First-principles data

Er2HfS5 (C2/m), (100) surface | r2SCAN meta-GGA | specific surface energy 0.27 J/m^2